According to HSE06 on r2SCAN geometries, a Ga atom (bonded to 4 O at 1.83 to 1.91 Å) in underdense amorphous InGaZnO<sub>4</sub> of density 5.24 g/cm³ (non-defective cell, melt-quench realization 1) (remark: such values missed their lab check; a learned potential made the glass) has a quadrupole interaction constant C_Q of the ⁷¹Ga nucleus of -11.9 MHz.